Computed values

| crystal | symmetry | case | functional | remark | result |
|---|---|---|---|---|---|
| a free-standing (11-20) film of 10 cation layers cut from wurtzite (P63mc) GaN | - | with 4 H2O taken up on each face per 29 Å² cell | LDA on r²SCAN+rVV10 geometries | not checked against measurements | excess energy over bulk wurtzite (space group P63mc) and isolated H₂O at 0 K -347.4 meV per cation |
| monoclinic HfO₂ | - | lithium-for-hafnium substitution, N↑ − N↓ equivalent to 2 μB at q = +1 and 1 μB at q = 0 | DFT-r2SCAN | the same atoms are lower as another defect; one charge would lose its carrier to a band; this method missed its lab check | (0/+) level relative to the valence band maximum -0.06 eV; (0/+) level's depth below the conduction band minimum 4.64 eV |
| a free-standing (111) film of 5 cation layers cut from polar orthorhombic (Pca21) ZrO2 | - | polar axis c, with 1 × (3 O replaced by 2 N) on each face per 46 Å² cell | one-shot HSE06 on r²SCAN+rVV10 orbitals and geometries | not checked against measurements; it may have no barrier to the lower form; only metastable; the k-mesh can miss a band edge | ionization energy at the positive polar face 6.82 eV; ionization potential (IP) of the negative polar face 6.65 eV; P+ surface electron affinity 2.28 eV; electron affinity (negative polarization face) 2.11 eV; calculated band gap Eg (counting any surface states) 4.54 eV |
| hydroxylated α-Al₂O₃(0001) surface with 15.3 bridging OH groups per nm² | - | band of the antisymmetric Mo-F stretch of F bonded to Mo (mixed with the bend of OH bonded to two Al; the higher in wavenumber of 2 such; one mode per cell) at the reacting site after the step O-H* + MoF6 → O-MoF5* + HF, 1.4 nm² supercell | DFT-PBEsol | not checked against measurements; the product may have lower forms; less sure, as it couples to atoms that were held | out-of-plane IR intensity per cell 3.8 km/mol |
| Si(111):H (1 H per top Si) | - | etch step (*Si)SiHCl2 → *SiH + SiCl2(g) (SiCl2 leaving), 1.15 nm² supercell | r²SCAN+rVV10 | this method missed its lab check on barriers | activation energy barrier 1.97 eV; reverse barrier from the adsorbed products 0.33 eV; overall Ea (max. rise from any state to a later one, incl. desorption) 1.99 eV |
| the reaction HCHO* → HCO* + H* on Al/Sc-terminated Al3Sc(111) | - | - | harmonic transition-state theory on rev-vdW-DF2 | this method missed its lab check on barriers | log10 of the forward rate coefficient in s⁻¹ at 200 °C 4.7; log10 of the forward rate coefficient in s⁻¹ at 300 °C 6.1; log10 of the forward rate coefficient in s⁻¹ at 400 °C 7.2; log10 of the reverse rate constant in s⁻¹ at 300 °C, per site at unit coverages 8.3; log10 of the reaction probability per gas-surface collision at 300 °C 0.0 |
| detachment of CF₃C(O)CC(CF₃)O from the Ir adatom of Ir(CF₃C(O)CC(CF₃)O)* on Ir(211), with CF₃C(O)CC(CF₃)O remaining on the surface | - | - | r²SCAN+rVV10//rev-vdW-DF2 | this method puts whole depositions too far uphill | reaction energy with each species adsorbed separately -0.06 eV |
| non-crystalline InGaZnO₄ with 6.9 surface OH groups per square nanometer | - | reaction HfCl4 → HfCl3* + Cl* at a full inhibitor layer of (dimethylamino)trimethylsilane (bound by SiMe3(NMe2) + H* → SiC3H9* + C2H7N; 3.4 per nm²), less one molecule per cell,, 10 Pa gas pressure, 1.16 nm² cell | transition-state theory on r²SCAN+rVV10 | not checked against measurements; from a constrained structure, not a true saddle; one patch of a glass that a learned potential made; the product can fall back, so it assumes a further step that takes 1 s; the slab has a lower form; the top may be a constrained point on the way into the layer; with estimated vibrations | log10 of the net turnover frequency in s⁻¹ at 150 °C, neglecting competing reactions 3.4; log10 of the net turnover frequency in s⁻¹ at 250 °C, neglecting competing reactions 2.7; log10 of the net turnover frequency in s⁻¹ at 350 °C, neglecting competing reactions 1.3 |
| the gas-phase dissociation CClI2 → CI2 + Cl | - | - | r²SCAN-D4//ωB97X-D3(BJ) | not checked against measurements | bond cleavage energy at 0 K 3.20 eV |
| pristine NiAl (110) facet | - | I atom (bonded to Si; one of 3 alike) of intact adsorbed SiI4, coverage 1.08 × 10¹⁴ cm⁻² | r²SCAN ΔSCF on r²SCAN+rVV10 geometries | its lab check passed, but had no case like this; at best metastable, as a reacted form is lower | I 3d5/2 core-electron binding energy (CEBE) from EF on a scale anchored to one measured line 620.00 eV |
| amorphous SiO2 with 4.1 Si-CH3 per nm² | - | etch step (*O)3Si(CH3) + HF(g) + HF(g) → (*O)2SiF(CH3) + *OH + HF(g) (HF breaking the Si-O back bond, with a second HF as the proton's relay), at the Si that starts bonded to O at 1.61, O at 1.64, O at 1.66 and C at 1.84 Å, whose 1.66 Å bond breaks, 1.45 nm² cell | r²SCAN+rVV10 | may include the release of crowding strain; one patch of a glass that a learned potential made; one site of one small amorphous model | zero-point contribution to ΔE_rxn from separated reactants to separated products 0.07 eV |
| the reaction Mo(CO)6* → Mo(CO)5* + CO* on Mo(110) precovered with 4.6 H per nm² | - | 1.75 nm² cell | harmonic transition-state theory on rev-vdW-DF2 | this method missed its lab check on clean surfaces' barriers; may be too fast, as any rise to the separated fragments isn't counted | log10 of the forward rate coefficient in s⁻¹ at 200 °C 11.7; log10 of the forward rate coefficient in s⁻¹ at 300 °C 11.9; log10 of the forward rate coefficient in s⁻¹ at 400 °C 12.0; log10 of the reactive sticking probability at 300 °C, assuming no blocking by the layer 0.0 |
| O atom in an interstitial site of the asymmetric 77° (9 -5 -4 -3)/(-3 8 -5 -7) GB in hcp Ru | - | site 1 of 116, sorted from most to least stable with an ML potential, 1.09 solute atoms nm⁻² | DFT-r2SCAN | not checked against measurements | segregation energy vs. lowest-energy bulk site in Ru (E_seg < 0: bound) -2.23 eV |
| amorphous In-Ga-Zn-O (In:Ga:Zn = 1:1:4) | - | O atom (bonded to 1 In and 3 Zn; 3.63 Å from the defect) at an O vacancy holding one H (charge -1; as H on metal; the missing O was bonded to 1 Ga and 2 Zn; nearest metals Ga at 1.9 Å, Zn at 2.0 Å, Zn at 2.5 Å, Zn at 3.5 Å and Zn at 3.6 Å) | HSE06 on r²SCAN geometries | such values missed their lab check; a learned potential made the glass; metals trap two of the electrons, and in HSE06 such forms are almost never as stable as charge +1; includes a lasting rearrangement of the glass | nuclear quadrupole coupling constant C_Q of ¹⁷O -3.61 MHz |
| P21/c ZrO₂ with 3.12% of the cations replaced by Sr and 3.12% by W | - | fully relaxed, single Zr₃₀SrWO₆₄ SQS | DFT-HSE06 | - | average clamped static dielectric constant 20.3; lowest principal low-frequency permittivity at constant strain, electronic plus ionic 16.7; intermediate principal component of the static permittivity tensor (clamped) 21.1; ε_max^S (static, largest principal value) 23.0 |
| zinc blende AlN with Mg on 4.17% of the cation sites and O on 4.17% of the anion sites | - | stress-free, one quasi-random Al46Mg2N46O2 cell | r²SCAN+rVV10 | - | effective coordination number (ECN) of Al 4.0; mean bond distance of Al to its bonded neighbours 1.888 Å; effective coordination number (ECN) of Mg 4.0; mean bond distance of Mg to its bonded neighbours 2.021 Å; effective coordination number (ECN) of N 4.0; mean bond distance of N to its bonded neighbours 1.890 Å |
| regular Si-O bond near the interface of Si4O5N2 on Si(001) | - | 0.7 Å into the Si from interface 1, total charge 0, reaction: Si-O + H2 → Si-H + H-O | r²SCAN+rVV10 | one path at one site in one model; not checked against measurements | ΔE‡ (forward) 1.22 eV; Ea,rev 1.22 eV; EFS − EIS 0.00 eV |
| the gas-phase reaction MoOCl4 + cyclo[OSiH2OSiH2OSiH2OSiH2] → MoO(OSiH2OSiH2OSiH2OSiH2Cl)Cl3 | - | second reactant: a molecular model of a siloxane ring of four Si; surface modeled: silica | ωB97X-D3(BJ) | - | Δ‡S at 298 K and 1 bar (singlet PES, referenced to separated reactants) -204.6 J/(mol K); zero-point vibrational energy contribution to the enthalpy of activation from separated reactants along the singlet path 4.6 kJ/mol |
| amorphous oxide of Ga and Zn in the atomic ratio 1:2 | - | O atom (bonded to 1 Ga and 3 Zn; 2.87 Å from the defect) at an O vacancy holding two H (charge +2; as one H on metal and a hydroxyl; the missing O was bonded to 1 Ga and 3 Zn; nearest metals Ga at 1.9 Å, Zn at 1.9 Å, Zn at 2.1 Å, Zn at 2.8 Å and Zn at 3.3 Å) | LAK on r²SCAN geometries | such values missed their lab check; a learned potential made the glass | nuclear quadrupole coupling constant C_Q of ¹⁷O 3.35 MHz |
| bilayer model 2 of a-SiO₂ on top of a-InGaZnO₄ | - | O atom (bonded to 1 Ga at 1.89 Å, 2 Zn at 1.91 to 2.20 Å and 1 In at 2.09 Å; 2.9 Å into the amorphous InGaZnO4 from the interface) in a stack | PBEsol ΔSCF on HSE06 geometries | atoms' shifts narrowly missed their lab check; one small model of the interface | O 1s binding energy shift relative to the average inside the amorphous InGaZnO₄ 0.04 eV; initial-state ΔBE(O 1s) vs. mean line in the a-InGaZnO₄ interior -0.02 eV; electronic relaxation contribution to the O 1s BE shift from the average over interior oxygen atoms of the amorphous InGaZnO₄ 0.06 eV |
| P21/c ZrO₂ with 12.5% of the cations replaced by Y and 12.5% by Ta | - | fully relaxed, single Zr₂₄Y₄Ta₄O₆₄ SQS | DFT (LDA) | not checked against measurements | energy above the polar orthorhombic phase (Pca2_1) -24.1 meV per formula unit |
| amorphous In-Zn oxide (In:Zn = 1:2) | - | O atom (bonded to 2 In and 2 Zn; 2.87 Å from the defect) at an O vacancy holding two H (charge 0; as two H on metals; the missing O was bonded to 4 In; nearest metals In at 2.3 Å, In at 2.6 Å, In at 2.6 Å, In at 2.8 Å and Zn at 3.0 Å) | DFT-r2SCAN | not checked against measurements; a learned potential made the glass; with the core hole its sign may differ | initial-state ΔBE(O 1s) vs. the O mean in the defect-free film 0.43 eV; initial-state O 1s core-level shift (CLS) from the same atom's binding energy in the pristine structure 0.00 eV |
| Pt | Fm-3m | free-standing 0.78 nm thick (100) film, 4 atomic layers | DFT-PBEsol | not checked against measurements | energy per atom relative to the bulk crystal at 0 K 0.530 eV/atom; excess energy per unit nominal surface area at 0 K 2.21 J m-2 |
| Si0.5Ge0.5(100)-(2×1), with one H on each dimer atom | - | reaction Si-H* + SiH(NMe2)3 → Si-SiH(NMe2)2* + HNMe2 (ligand exchange on a hydrogen-ended surface), 1.22 nm² cell | r²SCAN+rVV10 | not checked against measurements; includes a rearrangement after desorption; one random arrangement of the alloy | effective energy barrier including the desorption step (largest climb from any state to any later state) 1.14 eV |
| ZrN | Fm-3m | free-standing 0.65 nm thick (110) film, 4 atomic layers, 300 K, current along [1-10], by projection on atomic spheres | DFT-r2SCAN | magnetic here, unlike the bulk, perhaps spuriously; functionals differ widely on its moments | ballistic conductance projected onto layer 1 from the top (Zr + N), normalized to the total 30.8 %; ballistic conductance projected onto layer 2 from the top (Zr + N), normalized to the total 19.2 % |
| WF₂Cl₂⁻ + F dissociation channel of electron attachment to an isolated WF₃Cl₂ molecule | - | - | B2GP-PLYP-D3(BJ)//ωB97X-D3(BJ) | not checked against measurements | thermodynamic threshold (T = 0 K) 2.31 eV |
| AlN(0001) with a 3:4 ratio of adsorbed F to top-layer Al | - | Hf atom (bonded to 4 Cl, and to 2 F of the surface) of intact adsorbed HfCl4, coverage 1.00 × 10¹⁴ cm⁻² | r²SCAN ΔSCF on r²SCAN+rVV10 geometries | its lab check passed, but had no case like this; the slab has an unscreened polarization field; the slab's own field lowers the top's lines by roughly 0.55 eV against the substrate's; its calibration, in a metal, may not carry over; a bond of the surface opens; less sure for a transition metal in a compound | binding energy Eb of the hafnium 4f7/2 level with respect to the vacuum level of the surface without adsorbates (calibrated to one measured line) 23.98 eV |
| bis(1-dimethylamino-2-methyl-2-propoxo)tin adsorbed on bare Cu(111) | - | coverage 0.67 per nm², intact | r²SCAN+rVV10 | partly dissociated, with a bond stretched by over 18% | slab deformation energy 0.18 eV; molecular deformation energy on adsorption 0.67 eV; interaction energy of the strained adsorbate and surface in the distortion/interaction analysis -3.08 eV; non-local van der Waals contribution to the adsorption energy -1.22 eV |
| process e⁻ + ZnCl(OH) → ZnCl⁻ + OH (DEA, gas phase) | - | - | PBE0-D3(BJ)//ωB97X-D3(BJ) | not checked against measurements | thermodynamic threshold (T = 0 K) 1.91 eV |
| titanium silicide (TiSi₂) | Fddd | freestanding (010) thin film (t = 0.62 nm), thickness of 9 atomic layers, both outermost layers Si, each 0.72 Å from the subsurface Ti layer as cut, lattice parameters ordered a < b < c | DFT-r2SCAN | not checked against measurements | energy per atom relative to the bulk crystal at 0 K 0.524 eV/atom; excess energy per unit nominal surface area at 0 K 1.86 J m-2 |
| the reaction H2* → 2 H* on Al-terminated Al3Ti(110) | - | - | harmonic transition-state theory on RPBE//rev-vdW-DF2 | DFT didn't follow the whole path | log10 of the forward rate coefficient in s⁻¹ at 200 °C 4.3; log10 of the forward rate coefficient in s⁻¹ at 300 °C 5.3; log10 of the forward rate coefficient in s⁻¹ at 400 °C 6.0; log10 of the reverse rate constant in s⁻¹ at 300 °C, per site at unit coverages 9.1; log10 of the reaction probability per gas-surface collision at 300 °C -6.5 |
| rhodium silicide (Rh₂Si) | Pnma | rhodium antisite on the silicon site | r²SCAN + dilute-defect thermodynamics | not checked against measurements | effective defect formation energy E_f,eff from the local Arrhenius slope of concentration at 300 °C, stoichiometric compound 1.42 eV; apparent defect formation energy at 300 °C, 0.2 at.% excess Rh 0.00 eV; apparent defect formation energy at 300 °C, 0.2 at.% excess Si 4.15 eV |